{"compound": "InAlPAs(112̄0)", "space_group": "#160", "system": "6.1 Å thin film", "method": "PBE+rVV10L", "remark": "doubtful: it includes the strain energy of another functional's geometry", "specific surface energy [J m⁻²]": 0.72}
{"compound": "LaAu(010)", "space_group": "#63", "system": "11.4 Å thin film", "method": "vdW-DF", "specific surface energy [J m⁻²]": 0.94}
{"compound": "pyrite-type RhSe₂(001)", "space_group": "#205", "system": "12.2 Å thin film", "method": "PBE", "specific surface energy [J m⁻²]": 0.37}
{"compound": "In₃GaP₂As₂(010)", "space_group": "#8", "system": "6.2 Å thin film", "method": "PET-OMat-S (machine-learned potential)", "specific surface energy [J m⁻²]": 0.55}
{"compound": "B19 TiAu", "space_group": "Pmma", "system": "(110) surface, 6.1 Å film", "method": "SevenNet-l3i5 (machine-learned potential)", "specific surface energy [J m⁻²]": 1.16}
{"compound": "CoPt2Ni", "space_group": "Pmmm", "system": "(110) surface, 4.3 Å film", "method": "PBEsol", "specific surface energy [J m⁻²]": 2.07}
{"compound": "TiNi₃Al₂(112̄0)", "space_group": "#164", "system": "6.1 Å thin film", "method": "PBE", "remark": "doubtful: it includes the strain energy of another functional's geometry", "specific surface energy [J m⁻²]": 1.85}
{"compound": "Li2GeO3", "space_group": "Cmc21", "system": "(100) surface, 4.8 Å film", "method": "LAK", "remark": "doubtful: it includes the strain energy of another functional's geometry", "specific surface energy [J m⁻²]": 0.74}
{"compound": "baddeleyite-type TiO₂(010)", "space_group": "#14", "system": "9.7 Å thin film", "method": "PBE", "remark": "doubtful: it includes the strain energy of another functional's geometry", "specific surface energy [J m⁻²]": 1.98, "experimental value": "TiO2 (rutile, P42/mnm): mean surface energy = 2.2 J/m² (anhydrous surface)"}
{"compound": "GeCSi₆(010)", "space_group": "#8", "system": "9.1 Å thin film", "method": "PBEsol", "specific surface energy [J m⁻²]": 1.24}
{"compound": "V₂CP MAX phase(112̄0)", "system": "4.6 Å thin film", "method": "WC", "remark": "doubtful: it includes the strain energy of another functional's geometry", "specific surface energy [J m⁻²]": 2.89}
{"compound": "LaScGe(100)", "space_group": "#139", "system": "4.3 Å thin film", "method": "PBEsol", "specific surface energy [J m⁻²]": 1.11}
{"compound": "InAlAsSb(112̄0)", "space_group": "#160", "system": "8.6 Å thin film", "method": "SevenNet-0 (machine-learned potential)", "specific surface energy [J m⁻²]": 0.32}
{"compound": "rock-salt MgO(001)", "system": "4.2 Å thin film", "method": "PET-OMAD-S (machine-learned potential)", "specific surface energy [J m⁻²]": 0.99, "experimental value": "surface energy = 1.15 J/m² ((001) face, extrapolated to 0 K)"}
{"compound": "α-SnS(010)", "system": "10.1 Å thin film", "method": "revTPSS", "remark": "doubtful: it includes the strain energy of another functional's geometry", "specific surface energy [J m⁻²]": 0.43}
{"compound": "wurtzite AlAs", "space_group": "P63mc", "system": "(10-10) surface, 13.8 Å film", "method": "LAK", "remark": "doubtful: it includes the strain energy of another functional's geometry", "specific surface energy [J m⁻²]": 0.79}
{"compound": "WC-type VN(112̄0)", "system": "5.4 Å thin film", "method": "PBEsol", "specific surface energy [J m⁻²]": 3.64}
{"compound": "Ti2V2CN", "space_group": "C2/m", "system": "(100) surface, 10.2 Å film", "method": "PBEsol", "specific surface energy [J m⁻²]": 2.71}
{"compound": "chalcopyrite InGaP2", "space_group": "I-42d", "system": "(110) surface, 6.0 Å film", "method": "PBEsol", "specific surface energy [J m⁻²]": 0.82}
{"compound": "PdAgCuIn", "space_group": "P3m1", "system": "(11-20) surface, 9.1 Å film", "method": "PET-OMat-S (machine-learned potential)", "specific surface energy [J m⁻²]": 0.60}
{"compound": "Ru₃Ni(110)", "space_group": "#36", "system": "4.5 Å thin film", "method": "LDA", "remark": "doubtful: it includes the strain energy of another functional's geometry", "specific surface energy [J m⁻²]": 3.75}
{"compound": "Zn₂PI(112̄0)", "space_group": "#156", "system": "6.1 Å thin film", "method": "PET-OMAD-S (machine-learned potential)", "specific surface energy [J m⁻²]": 0.35}
{"compound": "rock-salt LiCl", "space_group": "Fm-3m", "system": "(001) surface, 7.6 Å film", "method": "PBEsol", "specific surface energy [J m⁻²]": 0.18}
{"compound": "InGaN₂(101̄0)", "space_group": "#166", "system": "4.6 Å thin film", "method": "PBE", "specific surface energy [J m⁻²]": 1.24}